First-principles data

Si(100)-(2×1) with every dimer capped by one OH and one H, the OH groups aligned on one side of the row, Ta atom (bonded to 5 Cl, and to O of the surface) of intact adsorbed TaCl5, coverage 0.85 per nm² by HSE06 ΔSCF on r2SCAN+rVV10 geometries (remark: its lab check passed, but had no case like this; its calibration, in a metal, may not carry over; less sure, as electrons probably drifted into a level that the hole pulls down; less sure for a transition metal in a compound) → EB(Ta 4f7/2) (adsorbate-free surface E_vac = 0, calibrated to one experimental line) 31.19 eV
isolated system of one neutral niobium atom and one neutral cadmium atom, lowest electronic state found, relative to the separate atoms by scalar-relativistic CCSD(T) (remark: not checked against measurements; less sure, as one determinant describes the pair poorly) → pair potential V(r) at r = 2.4 Å 0.333 eV
Ru(0001) + 4.0 Cl nm⁻² (terrace), etch step *RuO2Cl + *Cl → RuO2Cl2(g) (the Ru is an adatom, and takes Cl from the terrace), 1.01 nm² cell by rev-vdW-DF2//r2SCAN+rVV10 (remark: not checked against measurements) → reaction energy including product desorption 5.47 eV, reaction energy to the adsorbed products, before desorption 0.27 eV, E_des(product) 5.20 eV
pre-reaction complex of the gas-phase ligand exchange RuCl₂(CO)₃ + BH₃ → RuHCl(CO)₃ + BH₂Cl, singlet by ωB97X-D3(BJ) → ΔS(298 K, 1 bar) relative to separated reactants -143.7 J/(mol K), length of the additional Ru-B bond between the two reactants 2.31 Å, order of the additional ruthenium-boron bond between the two reacting species from Mayer analysis 0.41, Hirshfeld partial charge summed over the first reactant's atoms 0.02 e
zinc-blende indium phosphide (F4̄3m), fluorine interstitial, charge -1 by r²SCAN → interatomic separation r(F-In) for the 4 In atoms closest to F 2.41 Å, F–In stretching force constant for the 4 nearest In neighbors 0.5 eV/Å², interatomic separation r(F-P) for the 6 P atoms closest to F 3.06 Å, F–P stretching force constant for the 6 nearest P neighbors 1.4 eV/Å²
a-SiO₂ with a surface OH coverage of 4.1 per nm², reaction [C6H4N3]* + MoCl5 → Cl* + [C6H4N3]MoCl4 at a full inhibitor layer of benzotriazole (bound by benzotriazole + OH* → C6H4N3* + H2O; 2.1 per nm²), less one molecule per cell,, 1.45 nm² cell by rev-vdW-DF2//r2SCAN+rVV10 (remark: not checked against measurements; one patch of a glass that a learned potential made; the reference layer relaxed to a lower form; the slab has a lower form) → ΔEr for forming the adsorbed products from the non-interacting reactants -0.47 eV, E(separated products) − E(separated reactants) 0.56 eV
Mg-Zr co-doped wurtzite AlN with 12.5% Mg and 12.5% Zr on the cation sites, stress-free, one quasi-random Al36Mg6Zr6N48 cell by r2SCAN+rVV10 → V per cation 22.38 Å³, c/a 1.556, u_avg (wurtzite internal parameter) 0.3905
SiCl4 adsorbed on bare C54-TiSi2(001), coverage 0.64 per nm², intact by optB88-vdW (remark: the thin slab distorts; the surface is metastable, as it has a lower form; at best metastable, as a reacted form is lower in r2SCAN+rVV10) → shortest bond length between an Cl atom of the adsorbate and an Ti atom of the surface 2.76 Å
zincblende AlN with 6.25% Zr and 2.08% charge-compensating vacancies on the cation sublattice, stress-free, one quasi-random Al44Zr3N48 cell by r2SCAN+rVV10 → V per cation 21.39 Å³
Ir(111)-(2×2)-O (θ = 1/4, fcc sites), C atom (in C2H5; bonded to 3 H and C; one of 2 alike) of reacted GaEt3 (split into C2H5Ga (on Ir and O), C2H5 (on O) and C2H5 (on Ir)), coverage 0.98 per nm² by RPBE ΔSCF on r2SCAN+rVV10 geometries (remark: its lab check passed, but had no case like this; other products may be lower) → carbon 1s electron binding energy below the Fermi level after calibration against a single experimental peak 283.57 eV
amorphous Al2O3 with 7.2 OH per nm², trimethylamine adsorbed, 1.11 nm² cell by transition-state theory on rev-vdW-DF2//r2SCAN+rVV10 (remark: not checked against measurements; one patch of a glass that a learned potential made; the slab has a lower form) → Arrhenius desorption activation energy of the intact molecule at 250 °C 1.14 eV, log10 of the rate constant for non-dissociative desorption in s⁻¹ at 150 °C 3.8, log10 of the rate constant for non-dissociative desorption in s⁻¹ at 250 °C 6.4, log10 of the rate constant for non-dissociative desorption in s⁻¹ at 350 °C 8.2, log10 of the rate constant for non-dissociative desorption in s⁻¹ at 450 °C 9.4
rutile-type TiO₂ with 1 Dy on the Ti sublattice and 1 F on the O sublattice per 8-formula-unit cell, lowest arrangement found, stress-free, space group Cm, the ideal rutile cell's axes a ≤ b by PBEsol on r2SCAN+rVV10 geometries (remark: not checked against measurements) → average a-axis dynamical effective charge of titanium 5.66 e, ⟨Z*bb⟩ of Ti 5.66 e, mean titanium Born dynamical charge along c 6.65 e, average a-axis dynamical effective charge of dysprosium 4.33 e, ⟨Z*bb⟩ of Dy 4.33 e, mean dysprosium Born dynamical charge along c 5.04 e